crystal & symmetry & case & functional & remark & result \\
\hline
orthorhombic ordered Sn$_{0.25}$Ge$_{0.75}$O$_{2}$ & Pmmm, #47 & - & DFT-LDA & - & computed VBM–CBM gap 1.0 eV \\
tetragonal SrAl$_{4}$ & I4/mmm, #139 & neutral point defect Vac$_{\mathrm{Sr}}$, 25-atom supercell & WC & - & DOS within ~0.4 eV of E$_{F}$ 0.289 states/eV per atom \\
trigonal ordered Ge$_{0.25}$Si$_{0.75}$ & P3m1, #156 & - & r2SCAN meta-GGA & - & computed largest E$_{g}$ near the Fermi energy 0.594 eV; computed energy separation between the highest filled and lowest empty states 0.594 eV \\
hexagonal InAl$_{3}$C$_{3}$ & P$\bar{6}$m2, #187 & point defect Pb$_{\mathrm{In}}$, site fraction 1/4 & vdW-DF-C09 & doubtful: it includes the strain energy of another functional's geometry & substitution energy E$_{sub}$ 0.6 eV \\